## AlCuV$_2$ (P4/mmm, No. 123), neutral Cu on the vanadium site, 32-atom supercell, elemental reference states
r2SCAN+D3(BJ)-ATM results
formation enthalpy: 0.7 eV

## AlY$_8$ (I4/mmm, No. 139), (110) slab, film 22.1 angstroms in thickness
r²SCAN results
work function Φ: 3.0 eV

## Zn$_3$PdY$_3$Si$_2$ (P$\bar{6}$2m, No. 189)
PBEsol results
remark: without LO-TO splitting
highest-frequency Γ mode without LO–TO splitting: 314 cm-1

## Al$_3$NiPtCo (P4/mmm, No. 123), Pd at the Ni position, on 1 of 8 sublattice sites
SevenNet-0 (machine-learned potential) results
energy of substitution: -0.4 eV

## BiZnMgSbN$_4$ (Pc, No. 7)
mBJ results
hole eff. mass (directional harmonic avg.): 0.734 m_e

## CdKSbCl$_6$ (P312, No. 149), (11$\bar{2}$0) slab, film 10.3 angstroms in thickness
PBEsol results
surface energy σ: 0.2 J/m²

## PdAu2Al6 (Immm), (001) surface, 19.0 Å film
optB86b-vdW results
density of electronic states g(E) within roughly 0.2 eV on either side of the Fermi level: 0.415 states/eV per atom

## Al$_4$NiCo$_2$Rh (R$\bar{3}$m, No. 166), (10$\bar{1}$0) slab, film 5.9 angstroms in thickness
LDA results
remark: doubtful: it includes the strain energy of another functional's geometry
surface energy σ: 2.7 J/m²

## Ir$_4$ScSr$_2$Ge$_3$ (P$\bar{4}$m2, No. 115), In at the Ge position (4-fold site), on 1 of 12 sublattice sites
PBEsol results
density of electronic states g(E) within roughly 0.4 eV on either side of the Fermi level: 0.389 states/eV per atom

## Cs2AsTe3 (P21/c), neutral Cs interstitial, 24-atom cell
r²SCAN results
maximum host-atom displacement: 1.166 Å

## SrBa$_2$S$_3$ (P$\bar{3}$m1, No. 164), (10$\bar{1}$0) slab, film 15.2 angstroms in thickness
SCAN results
conduction band minimum below the vacuum level: 2.1 eV

## Li6AsSb (P-6m2), neutral O interstitial, 24-atom cell, from the pure elements
PBEsol results
formation enthalpy: -2.6 eV

## InCd$_2$CuSe$_4$ (Cm, No. 8), (010) slab, film 4.2 angstroms in thickness
PBEsol results
conduction band minimum below the vacuum level: 3.9 eV

## AgPdCa$_4$ (P4/mmm, No. 123), neutral Ag on the Pd site, 24-atom simulation cell
PBEsol results
density of electronic states g(E) within roughly 0.4 eV on either side of the Fermi level: 0.647 states/eV per atom

## BaSbAs (P3m1, No. 156), (11$\bar{2}$0) slab, film 9.6 angstroms in thickness
PBEsol results
calculated VBM–CBM gap: 0.0 eV

## Y$_6$AsBi$_3$Sb$_2$ (C2, No. 5)
SevenNet-l3i5 (machine-learned potential) results
bulk modulus K: 57 GPa